Calculated properties

* TlNa2SbI6 (R3, No. 146), Pb_Na defect (site 1 of 2), 1 in every 8 substituted: r2SCAN+rVV10 total spin moment ms of the cell 1 μB, largest on-site spin moment 0.152 μB